First-principles data

compound  space group  system  observed  method  remark  result
tetragonal In2TeSe  P4/mmm  -  -  DFT (r2SCAN)  without LO-TO splitting  highest phonon wavenumber at q = 0 (without LO–TO splitting) 135 1/cm
β-Co  -  -  a = 3.545 Å (fcc, bulk), density 8.8 g/cm³ (fcc, 298 K)  DFT (PBEsol)  -  lattice parameter a 3.469 Å; calculated density 9.380 g/cm³; average distance from each atom to its closest neighbor 2.453 Å; shortest interatomic distance 2.453 Å
orthorhombic SrCaSi  Pnma  (010) slab, 9.8 Å film  -  DFT (PBEsol)  -  average distance from each atom to its closest neighbor 2.984 Å; vertical distance between the film's topmost and bottommost nuclei 7.876 Å; shortest interatomic distance 2.856 Å
monoclinic MgCdZn2O4  Cm  (010) slab, 8.3 Å film  -  PBE+D3(BJ)  -  VBM depth below vacuum 5.7 eV
hexagonal Cu3Ga  P63/mmc  -  -  PET-OMAD-S (machine-learned potential)  -  cell volume per atom 12 Å^3/atom
orthorhombic Fe3CoPd4Ni4  Pmm2  -  -  DFT (r2SCAN)  -  DOS within ~0.4 eV of EF 0.594 states/eV per atom; spin polarization ratio near the Fermi energy -56.31 %; maximum local spin moment 3.407 μ_B
MgCdZnO3  P3m1  -  -  DFT (PBEsol)  -  calculated largest energy gap near the Fermi level 0.206 eV; calculated energy separation between the highest filled and lowest empty states 0.206 eV
L12 FePd3  -  (111) slab, 9.0 Å film  -  DFT (r2SCAN)  -  DOS within ~0.2 eV of EF 0.640 states/eV per atom; spin polarization ratio near the Fermi energy -55.15 %; maximum local spin moment 3.532 μ_B